First-principles data

At the PET-OMAD-S (machine-learned potential) level, P substituting for S (site 2 of 3) in Cu3AsS4 (space group Pmn21) (1 in 16) shows a substitution energy E_sub of 0.75 eV.